Simulation summary

Calculations on an O atom (bonded to 3 Ga; 2.29 Å from the defect) at an O vacancy (charge 0; the missing O was bonded to 3 Ga; nearest metals Ga at 1.4 Å, Ga at 1.7 Å, Ga at 2.8 Å, Ga at 3.1 Å and Ga at 3.3 Å) in a-InGaO (In:Ga = 1:5) with HSE06 on r2SCAN geometries (remark: such values missed their lab check; a learned potential made the glass; includes a lasting rearrangement of the glass) yield a quadrupole coupling C_Q of ¹⁷O of 4.71 MHz.